Calculations on an isolated W adatom on Ta(110) with 25% Pd in the top layer with transition-state theory on RPBE with r²SCAN+rVV10's prefactor (remark: not checked against measurements; the added element's arrangement is assumed) yield a rate per path of hopping in the easiest direction (25 °C) of 3.3e-08 s⁻¹, a rate per path of hopping in the easiest direction (100 °C) of 0.00035 s⁻¹, a rate per path of hopping in the easiest direction (250 °C) of 14 s⁻¹ and a rate per path of hopping in the easiest direction (400 °C) of 4900 s⁻¹.
With transition-state theory on r²SCAN+rVV10, we obtain for Fe on 1L 1T-ZrS₂ (one adsorbed atom) (remark: this method missed its lab check on barriers; may depend on the cell and k-mesh; assumes that the spin changes freely along the path) a rate per path of hopping in the easiest direction (25 °C) of 7.8e-08 s⁻¹, a rate per path of hopping in the easiest direction (100 °C) of 0.00077 s⁻¹, a rate per path of hopping in the easiest direction (250 °C) of 28 s⁻¹ and a rate per path of hopping in the easiest direction (400 °C) of 9200 s⁻¹.
Calculations on a single Al adatom on Ti(0001) under 1.5% of biaxial compression with transition-state theory on RPBE with PBEsol's prefactor (remark: not checked against measurements; only a scale, as the barrier is under 3 kT) yield a rate per path of hopping in the easiest direction (25 °C) of 4.2e+11 s⁻¹, a rate per path of hopping in the easiest direction (100 °C) of 6.5e+11 s⁻¹, a rate per path of hopping in the easiest direction (250 °C) of 1.1e+12 s⁻¹ and a rate per path of hopping in the easiest direction (400 °C) of 1.4e+12 s⁻¹.
Calculations on a single Na adatom on clean MgO(100) with transition-state theory on r²SCAN+rVV10 (remark: this method missed its lab check on barriers; only a scale, as the barrier is under 3 kT) yield a rate per path of hopping in the easiest direction (400 °C) of 3.9e+11 s⁻¹.
Calculations on a single Sb adatom on bare AlN(10-10) with transition-state theory on PBEsol with r²SCAN+rVV10's prefactor (remark: the same calculation in r2SCAN+rVV10 missed its lab check on barriers) yield a rate per path of hopping in the easiest direction (25 °C) of 4000 s⁻¹, a rate per path of hopping in the easiest direction (100 °C) of 230000 s⁻¹, a rate per path of hopping in the easiest direction (250 °C) of 2.3e+07 s⁻¹ and a rate per path of hopping in the easiest direction (400 °C) of 3e+08 s⁻¹.
With transition-state theory on PBEsol with r²SCAN+rVV10's prefactor, we obtain for an yttrium adatom on molybdenum (110) (remark: the same calculation in r2SCAN+rVV10 missed its lab check on barriers) a rate per path of hopping in the easiest direction (25 °C) of 7.4e+08 s⁻¹, a rate per path of hopping in the easiest direction (100 °C) of 3.4e+09 s⁻¹, a rate per path of hopping in the easiest direction (250 °C) of 1.9e+10 s⁻¹ and a rate per path of hopping in the easiest direction (400 °C) of 5.1e+10 s⁻¹.
Calculations on one Ta adatom on the W(110) surface biaxially compressed by 3% with transition-state theory on PBEsol with r²SCAN+rVV10's prefactor (remark: not checked against measurements) yield a rate per path of hopping in the easiest direction (25 °C) of 1.5 s⁻¹, a rate per path of hopping in the easiest direction (100 °C) of 380 s⁻¹, a rate per path of hopping in the easiest direction (250 °C) of 220000 s⁻¹ and a rate per path of hopping in the easiest direction (400 °C) of 7.2e+06 s⁻¹.
Calculations on a zirconium adatom on silver (111) with transition-state theory on RPBE with r²SCAN+rVV10's prefactor (remark: the same calculation in r2SCAN+rVV10 missed its lab check on barriers; only a scale, as the barrier is under 3 kT) yield a rate per path of hopping in the easiest direction (25 °C) of 5.6e+11 s⁻¹, a rate per path of hopping in the easiest direction (100 °C) of 6.6e+11 s⁻¹, a rate per path of hopping in the easiest direction (250 °C) of 8e+11 s⁻¹ and a rate per path of hopping in the easiest direction (400 °C) of 8.9e+11 s⁻¹.
Calculations on a single Hf adatom on monolayer h-BN with transition-state theory on r²SCAN+rVV10 (remark: this method missed its lab check on barriers) yield a rate per path of hopping in the easiest direction (25 °C) of 3.5e+09 s⁻¹, a rate per path of hopping in the easiest direction (100 °C) of 1.3e+10 s⁻¹ and a rate per path of hopping in the easiest direction (250 °C) of 5.5e+10 s⁻¹.
With transition-state theory on r²SCAN+rVV10, we obtain for a single Ni adatom on monolayer WSe2 under 3% of biaxial tension (remark: this method missed its lab check on barriers; the adatom is metastable, as it's lower once it enters or rearranges the surface) a rate per path of hopping in the easiest direction (25 °C) of 8.4e-05 s⁻¹, a rate per path of hopping in the easiest direction (100 °C) of 0.20 s⁻¹, a rate per path of hopping in the easiest direction (250 °C) of 1400 s⁻¹ and a rate per path of hopping in the easiest direction (400 °C) of 190000 s⁻¹.
Calculations on one Ti adatom on the Ni(111) surface biaxially compressed by 1.5% with transition-state theory on RPBE (remark: not checked against measurements; only a scale, as the barrier is under 3 kT) yield a rate per path of hopping in the easiest direction (250 °C) of 2.6e+11 s⁻¹ and a rate per path of hopping in the easiest direction (400 °C) of 4.5e+11 s⁻¹.
With transition-state theory on RPBE with r²SCAN+rVV10's prefactor, we obtain for an isolated W adatom on Cu(111) with 25% Ga in the top layer (remark: not checked against measurements; functionals disagree on its spin; the added element's arrangement is assumed; only a scale, as the barrier is under 3 kT) a rate per path of hopping in the easiest direction (250 °C) of 7.8e+10 s⁻¹ and a rate per path of hopping in the easiest direction (400 °C) of 1.4e+11 s⁻¹.
Calculations on an isolated Pd adatom on single-layer MoSe₂ with transition-state theory on r²SCAN+rVV10 (remark: this method missed its lab check on barriers) yield a rate per path of hopping in the easiest direction (25 °C) of 340000 s⁻¹, a rate per path of hopping in the easiest direction (100 °C) of 9.3e+06 s⁻¹, a rate per path of hopping in the easiest direction (250 °C) of 4e+08 s⁻¹ and a rate per path of hopping in the easiest direction (400 °C) of 3.2e+09 s⁻¹.
Calculations on a boron adatom on iridium (100) with transition-state theory on r²SCAN+rVV10 (remark: this method missed its lab check on barriers) yield a rate per path of hopping in the easiest direction (25 °C) of 3.3e-17 s⁻¹, a rate per path of hopping in the easiest direction (100 °C) of 2.7e-11 s⁻¹, a rate per path of hopping in the easiest direction (250 °C) of 0.00015 s⁻¹ and a rate per path of hopping in the easiest direction (400 °C) of 0.85 s⁻¹.
Calculations on a single Ru adatom on graphene under 1.5% of biaxial tension with transition-state theory on PBEsol with r²SCAN+rVV10's prefactor (remark: the same calculation in r2SCAN+rVV10 missed its lab check on barriers) yield a rate per path of hopping in the easiest direction (25 °C) of 0.021 s⁻¹, a rate per path of hopping in the easiest direction (100 °C) of 19 s⁻¹, a rate per path of hopping in the easiest direction (250 °C) of 46000 s⁻¹ and a rate per path of hopping in the easiest direction (400 °C) of 3.5e+06 s⁻¹.
Calculations on a single Ru adatom on two layers of pseudomorphic Co on Rh(111) with transition-state theory on r²SCAN+rVV10 with PBEsol's prefactor (remark: not checked against measurements; the search for paths was incomplete; a lower site may have been missed; it's partly embedded in the top layer; functionals disagree on its spin; the added element's arrangement is assumed) yield a rate per path of hopping in the easiest direction (25 °C) of 910000 s⁻¹, a rate per path of hopping in the easiest direction (100 °C) of 1.9e+07 s⁻¹, a rate per path of hopping in the easiest direction (250 °C) of 6.4e+08 s⁻¹ and a rate per path of hopping in the easiest direction (400 °C) of 4.4e+09 s⁻¹.
Calculations on a single Ge adatom on θ-TaN(0001), with a full layer of NH in the places of the next N with transition-state theory on r²SCAN+rVV10 with rev-vdW-DF2's prefactor (remark: this method missed its lab check on barriers; the program warned about an electronic state; the slab's magnetism may be an artefact; an idealized termination) yield a rate per path of hopping in the easiest direction (25 °C) of 4000 s⁻¹, a rate per path of hopping in the easiest direction (100 °C) of 260000 s⁻¹, a rate per path of hopping in the easiest direction (250 °C) of 3.1e+07 s⁻¹ and a rate per path of hopping in the easiest direction (400 °C) of 4.4e+08 s⁻¹.
Calculations on a single Fe adatom on bare CoSi2(111), ending in a Si-Co-Si trilayer with transition-state theory on r²SCAN+rVV10 (remark: this method missed its lab check on barriers) yield a rate per path of hopping in the easiest direction (25 °C) of 2.8e-17 s⁻¹, a rate per path of hopping in the easiest direction (100 °C) of 2.4e-11 s⁻¹, a rate per path of hopping in the easiest direction (250 °C) of 0.00014 s⁻¹ and a rate per path of hopping in the easiest direction (400 °C) of 0.78 s⁻¹.
With transition-state theory on PBEsol with r²SCAN+rVV10's prefactor, we obtain for a tin adatom on rhenium (0001) (remark: the same calculation in r2SCAN+rVV10 missed its lab check on barriers) a rate per path of hopping in the easiest direction (25 °C) of 1.4e+10 s⁻¹ and a rate per path of hopping in the easiest direction (100 °C) of 3.5e+10 s⁻¹.
With transition-state theory on PBEsol with r²SCAN+rVV10's prefactor, we obtain for a single Pd adatom on bare monoclinic ZrO2(-111) (remark: the same calculation in r2SCAN+rVV10 missed its lab check on barriers) a rate per path of hopping in the easiest direction (25 °C) of 300 s⁻¹, a rate per path of hopping in the easiest direction (100 °C) of 32000 s⁻¹, a rate per path of hopping in the easiest direction (250 °C) of 6.5e+06 s⁻¹ and a rate per path of hopping in the easiest direction (400 °C) of 1.2e+08 s⁻¹.
Calculations on a single Pb adatom on monolayer 1T-SnS2 with transition-state theory on HSE06//r²SCAN+rVV10 with r²SCAN+rVV10's prefactor (remark: the same calculation in r2SCAN+rVV10 missed its lab check on barriers; may depend on the cell and k-mesh) yield a rate per path of hopping in the easiest direction (25 °C) of 1800 s⁻¹, a rate per path of hopping in the easiest direction (100 °C) of 120000 s⁻¹, a rate per path of hopping in the easiest direction (250 °C) of 1.6e+07 s⁻¹ and a rate per path of hopping in the easiest direction (400 °C) of 2.3e+08 s⁻¹.
Calculations on an oxygen adatom on zirconium (0001) with transition-state theory on RPBE with PBEsol's prefactor (remark: the same calculation in r2SCAN+rVV10 missed its lab check on barriers; the program warned about an electronic state; the slab's magnetism may be an artefact) yield a rate per path of hopping in the easiest direction (25 °C) of 2.1 s⁻¹, a rate per path of hopping in the easiest direction (100 °C) of 710 s⁻¹, a rate per path of hopping in the easiest direction (250 °C) of 550000 s⁻¹ and a rate per path of hopping in the easiest direction (400 °C) of 2.2e+07 s⁻¹.
With transition-state theory on HSE06//r²SCAN+rVV10 with r²SCAN+rVV10's prefactor, we obtain for Bi on 1L 1T-PtSe₂ (one adsorbed atom) (remark: the same calculation in r2SCAN+rVV10 missed its lab check on barriers; only a scale, as the barrier is under 3 kT) a rate per path of hopping in the easiest direction (400 °C) of 1.9e+11 s⁻¹.
With transition-state theory on RPBE with r²SCAN+rVV10's prefactor, we obtain for a single Al adatom on clean TaC(100) (remark: the same calculation in r2SCAN+rVV10 missed its lab check on barriers) a rate per path of hopping in the easiest direction (25 °C) of 1.3e+06 s⁻¹, a rate per path of hopping in the easiest direction (100 °C) of 2.5e+07 s⁻¹, a rate per path of hopping in the easiest direction (250 °C) of 6.9e+08 s⁻¹ and a rate per path of hopping in the easiest direction (400 °C) of 4.3e+09 s⁻¹.
With transition-state theory on r²SCAN+rVV10, we obtain for a single W adatom on Ru(0001) with Pd in a quarter of its top layer (remark: not checked against measurements; the added element's arrangement is assumed) a rate per path of hopping in the easiest direction (25 °C) of 3.7e-18 s⁻¹, a rate per path of hopping in the easiest direction (100 °C) of 3.6e-12 s⁻¹, a rate per path of hopping in the easiest direction (250 °C) of 2.4e-05 s⁻¹ and a rate per path of hopping in the easiest direction (400 °C) of 0.15 s⁻¹.
With transition-state theory on RPBE with PBEsol's prefactor, we obtain for a single Mn adatom on Pt(111) under 1.5% of biaxial tension (remark: not checked against measurements; only a scale, as the barrier is under 3 kT) a rate per path of hopping in the easiest direction (400 °C) of 2.5e+11 s⁻¹.
Calculations on an oxygen adatom on niobium (100) with transition-state theory on PBEsol with r²SCAN+rVV10's prefactor (remark: the same calculation in r2SCAN+rVV10 missed its lab check on barriers) yield a rate per path of hopping in the easiest direction (25 °C) of 150 s⁻¹, a rate per path of hopping in the easiest direction (100 °C) of 20000 s⁻¹, a rate per path of hopping in the easiest direction (250 °C) of 5.3e+06 s⁻¹ and a rate per path of hopping in the easiest direction (400 °C) of 1.2e+08 s⁻¹.
With transition-state theory on PBEsol, we obtain for a palladium adatom on hafnium (0001) (remark: the same calculation in r2SCAN+rVV10 missed its lab check on barriers) a rate per path of hopping in the easiest direction (25 °C) of 5.6e+07 s⁻¹, a rate per path of hopping in the easiest direction (100 °C) of 4.7e+08 s⁻¹, a rate per path of hopping in the easiest direction (250 °C) of 5.4e+09 s⁻¹ and a rate per path of hopping in the easiest direction (400 °C) of 2.1e+10 s⁻¹.
Calculations on an isolated Co adatom on monolayer WS₂ under 3% biaxial tensile strain with transition-state theory on rev-vdW-DF2 with r²SCAN+rVV10's prefactor (remark: the same calculation in r2SCAN+rVV10 missed its lab check on barriers) yield a rate per path of hopping in the easiest direction (25 °C) of 0.19 s⁻¹, a rate per path of hopping in the easiest direction (100 °C) of 92 s⁻¹, a rate per path of hopping in the easiest direction (250 °C) of 110000 s⁻¹ and a rate per path of hopping in the easiest direction (400 °C) of 5.3e+06 s⁻¹.
Calculations on an individual V atom on the (111) surface of Au with transition-state theory on PBEsol with r²SCAN+rVV10's prefactor (remark: the same calculation in r2SCAN+rVV10 missed its lab check on barriers; only a scale, as the barrier is under 3 kT) yield a rate per path of hopping in the easiest direction (25 °C) of 4e+11 s⁻¹, a rate per path of hopping in the easiest direction (100 °C) of 5.8e+11 s⁻¹, a rate per path of hopping in the easiest direction (250 °C) of 8.9e+11 s⁻¹ and a rate per path of hopping in the easiest direction (400 °C) of 1.1e+12 s⁻¹.
Calculations on an isolated W adatom on the clean, Ti-terminated TiN(111) surface with transition-state theory on RPBE with rev-vdW-DF2's prefactor (remark: the same calculation in r2SCAN+rVV10 missed its lab check on barriers; the program warned about an electronic state; the slab's magnetism may be an artefact) yield a rate per path of hopping in the easiest direction (25 °C) of 3e+08 s⁻¹, a rate per path of hopping in the easiest direction (100 °C) of 1.7e+09 s⁻¹, a rate per path of hopping in the easiest direction (250 °C) of 1.3e+10 s⁻¹ and a rate per path of hopping in the easiest direction (400 °C) of 3.8e+10 s⁻¹.
Calculations on an individual Sb adatom on the (2×1) reconstruction of Si(100) with all dimer atoms singly H-terminated with transition-state theory on HSE06//r²SCAN+rVV10 with r²SCAN+rVV10's prefactor (remark: the same calculation in r2SCAN+rVV10 missed its lab check on barriers) yield a rate per path of hopping in the easiest direction (25 °C) of 9.7e-21 s⁻¹, a rate per path of hopping in the easiest direction (100 °C) of 3.9e-14 s⁻¹, a rate per path of hopping in the easiest direction (250 °C) of 1.3e-06 s⁻¹ and a rate per path of hopping in the easiest direction (400 °C) of 0.020 s⁻¹.